HfO₂ (polar orthorhombic Pca2₁) doped with Cr on 18.8% of the cation sublattice and charge-balanced by vacancies on 4.69% of O sites, fully relaxed Hf₂₆Cr₆O₆₁ supercell, one special quasi-random structure by r²SCAN+rVV10 => mean Cr charge state from Bader partitioning, positive for electron loss 1.87 e, mean Hf charge state from Bader partitioning, positive for electron loss 2.72 e, mean O charge state from Bader partitioning, positive for electron loss -1.34 e